Computed values

We ran HSE06 on HfCoFeSi2(100) in I-4m2, no. 119 (7.5 Å film) (remark: doubtful: it includes the strain energy of another functional's geometry) and found that its surface energy is 3.0 J/m2. When HgCaBr2 in R-3m, no. 166 is calculated with PBEsol (remark: without LO-TO splitting), the highest zone-center phonon frequency is 234 cm-1. We ran MACE-MPA-0 (machine-learned potential) on Ga6NiFe in Pmn21, no. 31 and found that its volume is 16 Å³/atom. When AuAgSb in F-43m is calculated with r²SCAN+SOC, the formation energy is 0.0 eV/atom. We ran LDA on Au2Ni(001) in C2/m, no. 12 (6.7 Å film) and found that its density of states within about 0.2 eV of the Fermi level is 1.031 states/eV per atom, its spin polarisation near the Fermi level is -46.57 % and its largest spin moment on one atom is 0.330 μB. We ran r²SCAN+rVV10+SOC on neutral Te on the Ge site in SnGe3Te4 in R3m, no. 160 (32-atom cell, from the pure elements) (remark: doubtful: it includes the strain energy of another functional's geometry) and found that its formation energy is 0.7 eV. When Cu-site Fe (next to 12 Cu) in Al2Cu4Co in R-3m, no. 166 (25% Fe) is calculated with r2SCAN, the lattice constant a is 2.634 Å, the lattice constant c is 43.10 Å, the mean distance from the doped site to its 12 nearest neighbours is 2.607 Å and the change in volume per atom is 0.916 %. When InRh2Y3(110) in P4/mmm, no. 123 (4.8 Å film) is calculated with PBEsol, the surface energy is 1.1 J/m2.